DFT results

r²SCAN predicts that Pb2MgZn7Sn2O8 (Cm, No. 8) has a net magnetic moment of 0.00 μB/atom.

r²SCAN predicts that Si41C39 (P-4, No. 81) has a net magnetic moment of 0.00 μB/atom.

r²SCAN predicts that Ta2Os5Ga2 (Cmcm) has a net magnetic moment of 0.00 μB/atom.

r²SCAN gives Pd5PbAs (P4/mmm, No. 123) a net magnetic moment of 0.00 μB/atom.

r2SCAN+rVV10 predicts that Li2MgSn2Se4 (R3m, No. 160) has a net magnetic moment of 0.00 μB/atom.

r²SCAN predicts that KLi3Nb4O8 (P-3m1, No. 164) has a net magnetic moment of 0.00 μB/atom.

GGA-PBEsol gives AcRhSi3 (I4mm, No. 107) a net magnetic moment of 0.00 μB/atom.

r²SCAN predicts that lithium perrhenate (LiReO4) (C2/m, No. 12) has a net magnetic moment of 0.00 μB/atom.